Computed values

At the PBEsol level, orthorhombic NbAl(010) surface (space group #65) (film 6.4 angstroms in thickness) shows a DOS within ~0.2 eV of E_F of 0.710 states/eV per atom. According to PBEsol, the (111) surface of Cr (space group Im-3m) (6.5 Å film) has a DOS within ~0.2 eV of E_F of 1.280 states/eV per atom.